{"formula": "c-Si", "case": "substitutional Ge impurity neighboring a substitutional Te impurity, charge +1, spin 1/2, about C3v symmetry, nucleus: Ge with 3 Si at 2.37 to 2.38 Å and 1 Te at 2.73 Å, part of the defect and with the most spin", "xc": "HSE", "remark": "probably depends on the cell's size; sensitive to the k-mesh; rough, as it's sensitive to the k-mesh; the isotropic part lacks core polarization", "principal ⁷³Ge hyperfine value (smallest in size) [MHz]": 2.07, "principal ⁷³Ge hyperfine value (middle in size) [MHz]": 2.07, "principal ⁷³Ge hyperfine value (largest in size) [MHz]": -11.5}
{"formula": "Os + Tl system (two neutral atoms in free space)", "case": "lowest state found, E(AB) − E(A) − E(B)", "xc": "scalar-relativistic r2SCAN", "remark": "not checked against measurements", "interaction energy (0.45 Å apart) [eV]": 8064.4, "interaction energy (0.5 Å apart) [eV]": 5593.3, "interaction energy (0.6 Å apart) [eV]": 2893.7, "interaction energy (0.7 Å apart) [eV]": 1614.3, "interaction energy (0.8 Å apart) [eV]": 940.2, "interaction energy (0.9 Å apart) [eV]": 566.3}